Calculated properties

DFT (r2SCAN) gives an O atom (bonded to 1 In, 1 Ga and 1 Zn; 3.85 Å from the defect) at interstitial H (charge -1; as a hydroxyl; nearest metals Ga at 2.4 Å, Zn at 2.5 Å, Zn at 2.9 Å, Zn at 2.9 Å and Ga at 3.1 Å) in amorphous InGaZnO4 cooled from the melt at 3 K/ps (remark: such values missed their lab check; a learned potential made the glass; metals trap two of the electrons, and in HSE06 such forms are almost never as stable as charge +1; the sign means little, as η is near 1) a C_Q(¹⁷O) of 3.91 MHz and an EFG tensor asymmetry of 0.92.